Simulation summary

| compound | system | functional | remark | result |
|---|---|---|---|---|
| gas-phase ion-pair dissociation e⁻ + NFBr2 → NFBr⁺ + Br⁻ + e⁻ | - | PBE0-D3(BJ)//ωB97X-D3(BJ) | not checked against measurements | thermochemical threshold at 0 K 8.28 eV |
| the reaction MoOCl* → MoO* + Cl* on Mo(110) | - | r2SCAN+rVV10//rev-vdW-DF2 | this method puts whole depositions too far uphill | ΔE of reaction with adsorbates at infinite separation 0.13 eV |
| gas-phase dissociation Hf(NMe2)2(OMe) → Hf(NMe2)(OMe) + NMe2 | - | B2GP-PLYP-D3(BJ)//ωB97X-D3(BJ) | not checked against measurements | bond strength (BDE, 0 K) 3.75 eV |
| breakdown of CCN already adsorbed on iridium (211) into CN* and adsorbed C | - | RPBE//rev-vdW-DF2 | not checked against measurements | ΔE of reaction with adsorbates at infinite separation -0.49 eV |
| wurtzite Zn0.67Mg0.33O with Sr on 8.33% of the cation sites | stress-free, one quasi-random Zn28Mg16Sr4O48 cell, single domain | r²SCAN | not checked against measurements | stiffness tensor element c11 180 GPa; stiffness tensor element c12 109 GPa; stiffness tensor element c13 96 GPa; stiffness tensor element c33 166 GPa; stiffness tensor element c44 39 GPa |
| chlorine-doped SnO2 (space group P42/mnm) with 2.08% of the oxygen substituted (1.1×10²¹ dopant atoms/cm³) | periodic array of neutral dopants, at the undoped r2SCAN lattice, a competing form, site symmetry m | r²SCAN | not checked against measurements | energy relative to the preferred form with site symmetry mm2 0.00 eV; mean radius R1 of the first coordination shell of Cl 2.384 Å; shortest nearest-neighbour bond length at the chlorine atom 2.343 Å; max. Cl NN distance 2.405 Å; Cl off-center displacement 0.26 Å |
| gas-phase reaction TiCl4(PMe3) → TiCl4 + PMe3 | - | a collision-limit estimate on CCSD(T)//PBE0-D3(BJ) | not checked against measurements | upper bound on log10(k∞/s⁻¹) at 200 °C 9.5; upper bound on log10(k∞/s⁻¹) at 300 °C 11.0; upper bound on log10(k∞/s⁻¹) at 400 °C 12.1 |
| free pair of neutral krypton and mercury atoms | lowest-lying electronic state obtained | scalar-relativistic r2SCAN | - | energy of the highest occupied orbital at an internuclear distance of 1.4 Å -3.60 eV; energy of the highest occupied orbital at an internuclear distance of 1.5 Å -3.68 eV; energy of the highest occupied orbital at an internuclear distance of 1.6 Å -3.80 eV; energy of the highest occupied orbital at an internuclear distance of 1.8 Å -4.16 eV; energy of the highest occupied orbital at an internuclear distance of 2 Å -4.64 eV; energy of the highest occupied orbital at an internuclear distance of 2.2 Å -5.16 eV |
| alpha-Al2O3 | hydrogen–carbon defect pair (H_i–C_O), net charge +3 e | r²SCAN | such values missed their lab check | initial-state O 1s core-level shift ΔEB with respect to the perfect crystal for the atom at 1.7 Å from the defect centre 3.44 eV; initial-state O 1s core-level shift ΔEB with respect to the perfect crystal for the atom at 1.9 Å from the defect centre 3.62 eV; initial-state ΔEB(O 1s), defective minus perfect crystal, for a single atom 2.4 Å from the defect centre (lower signed value of 2 site types there) 1.13 eV; initial-state ΔEB(O 1s) w.r.t. perfect crystal (one atom at r = 2.4 Å from defect center, higher-valued of 2 site types at this r) 1.24 eV; initial-state O 1s core-level shift ΔEB with respect to the perfect crystal for the atom at 2.7 Å from the defect centre 1.54 eV; initial-state O 1s core-level shift ΔEB with respect to the perfect crystal for the atom at 2.8 Å from the defect centre 1.32 eV |
| free pair of neutral potassium and rhodium atoms | lowest state found, E_int/Vnn, with Vnn the nuclear repulsion energy | scalar-relativistic r2SCAN | not checked against measurements | interatomic screening function at 0.6 Å separation 0.0426; interatomic screening function at 0.7 Å separation 0.0296; interatomic screening function at 0.8 Å separation 0.0198; interatomic screening function at 0.9 Å separation 0.0132; interatomic screening function at 1 Å separation 0.00900; interatomic screening function at 1.1 Å separation 0.00619 |
| hydroxylated α-quartz SiO2(0001) surface with a geminal silanol density of 9.7 OH/nm² | etch step (*O)2SiF2 + HF(g) → (*O)SiF3 + *OH (HF breaking the Si-O back bond, with a neighbouring group of the surface as the proton's relay), 1.44 nm² surface cell | rev-vdW-DF2//r2SCAN+rVV10 | r2SCAN+rVV10 missed its lab check on barriers; a higher saddle may lie on the way; the saddle covers only a later part of the step | activation energy Ea, referenced to the adsorbed state 1.07 eV; transition-state energy vs. reactants at infinite separation 0.56 eV |
| Ti(N(CH3)2) adsorbed on Al-terminated γ-TiAl(110) | - | rev-vdW-DF2 | this method missed its lab check | E_form using solid Ti and CH4, NH3 and H2 gases as references 0.91 eV |